Computed values

Formula & Symmetry & System & Functional & Remark & Result \\
\hline
CuZn2GaS4 & I-42m & -0.75% uniaxial strain along [001] & DFT-PBEsol & without LO-TO splitting & highest zone-center phonon frequency 351 cm⁻¹ \\
Ga$_{2}$AlLi$_{2}$As & No. 156 & - & DFT-PBEsol & - & density 4.005 g/cm³; mean distance to the nearest neighbour 2.631 Å; lattice constant a 4.256 Å; lattice constant c 6.748 Å; mean distance from the Al site to its 10 nearest neighbours 2.745 Å \\